DFT results

With r²SCAN on HSE06 geometries, we obtain for a Se$_{\mathrm{O}}$ center in wurtzite ZnO (P6$_3$mc) (charge +1, spin 1/2, about C1 symmetry, nucleus: Zn with 3 O at 1.92 to 1.93 Å and 1 Se at 2.49 Å, 2.49 Å from the atom with the most spin) (remark: the isotropic part lacks core polarization) an isotropic hyperfine coupling constant of ⁶⁷Zn of -22.9 MHz and a ⁶⁷Zn dipolar hyperfine coupling T (A∥ = a$_{iso}$ + 2T) of 4.52 MHz.
Calculations on the Li$_{\mathrm{Zn}}$–H$_{\mathrm{i}}$ center in Ga1 In1 O4 Zn1 (P2/m) (Ga and Zn ordered in rows, charge +1, spin 1/2, about C1 symmetry, nucleus: Zn with 4 O at 1.93 to 1.98 Å, 2.53 Å from the atom with the most spin) with HSE06 (remark: the isotropic part lacks core polarization) yield an isotropic hyperfine coupling constant of ⁶⁷Zn of -16.7 MHz and a ⁶⁷Zn dipolar hyperfine coupling T (A∥ = a$_{iso}$ + 2T) of 1.83 MHz.